DFT results

a HgMgSe2(11-20) slab (P3m1, No. 156) (thickness t = 4.3 Å) was studied in LDA, where its average nearest-neighbor distance ⟨dNN⟩ equals 2.501 Å, its film thickness measured between the outermost atomic centers equals 2.688 Å and its minimum interatomic distance equals 2.480 Å.
Within PBE, the (001) surface of MgTiO3 (magnesium metatitanate) (C2/m, No. 12) (thickness t = 5.9 Å) is found to have an average nearest-neighbor distance ⟨dNN⟩ of 1.907 Å, a film thickness measured between the outermost atomic centers of 4.392 Å and a minimum interatomic distance of 1.890 Å.
Within r2SCAN+D3(BJ), an isolated sheet of BiSbSe2Te (R3m, No. 160) (1 layer thick) is found to have an average nearest-neighbor distance ⟨dNN⟩ of 2.896 Å, a height difference Δz between the highest and lowest atoms of 7.217 Å and a lattice parameter a of 4.155 Å.
The (001) surface of LuTaO4 (lutetium tantalate) (P2/c, No. 13) (thickness t = 5.2 Å) was studied in PBE, where its average nearest-neighbor distance ⟨dNN⟩ equals 1.920 Å, its film thickness measured between the outermost atomic centers equals 4.443 Å and its minimum interatomic distance equals 1.830 Å.
Within r2SCAN+rVV10, an isolated sheet of α-stannous oxide (3 ML) is found to have an average nearest-neighbor distance ⟨dNN⟩ of 2.221 Å, a height difference Δz between the highest and lowest atoms of 11.93 Å and an average interlayer spacing of 4.798 Å.
an AlMgO4Sc(11-20) slab (R3m, No. 160) (thickness t = 8.1 Å) was studied in PBEsol, where its average nearest-neighbor distance ⟨dNN⟩ equals 1.899 Å, its film thickness measured between the outermost atomic centers equals 6.832 Å and its minimum interatomic distance equals 1.769 Å.
an IrRu(11-20) slab (P-6m2, No. 187) (thickness t = 4.1 Å) was studied in PBEsol, where its average nearest-neighbor distance ⟨dNN⟩ equals 2.472 Å, its film thickness measured between the outermost atomic centers equals 2.482 Å and its minimum interatomic distance equals 2.445 Å.
Within PBE, a TaW(010) slab (Imma, No. 74) (thickness t = 4.6 Å) is found to have an average nearest-neighbor distance ⟨dNN⟩ of 2.650 Å, a film thickness measured between the outermost atomic centers of 2.325 Å and a minimum interatomic distance of 2.650 Å.
Within PBEsol, a CSiV2(11-20) slab (R-3m, No. 166) (thickness t = 7.2 Å) is found to have an average nearest-neighbor distance ⟨dNN⟩ of 2.099 Å, a film thickness measured between the outermost atomic centers of 5.912 Å and a minimum interatomic distance of 1.933 Å.
The (110) surface of LiSi2N3 (Cmc21) (9.2 Å film) was studied in PBE, where its average nearest-neighbor distance ⟨dNN⟩ equals 1.748 Å, its film thickness measured between the outermost atomic centers equals 7.844 Å and its minimum interatomic distance equals 1.647 Å.
Within PBE, the (11-20) surface of Ti2C (dititanium carbide) (R-3m, No. 166) (thickness t = 6.2 Å) is found to have an average nearest-neighbor distance ⟨dNN⟩ of 2.048 Å, a film thickness measured between the outermost atomic centers of 4.582 Å and a minimum interatomic distance of 2.005 Å.
The (11-20) surface of SbAs (R3m) (10.1 Å film) was studied in r2SCAN, where its average nearest-neighbor distance ⟨dNN⟩ equals 2.616 Å, its film thickness measured between the outermost atomic centers equals 7.839 Å and its minimum interatomic distance equals 2.526 Å.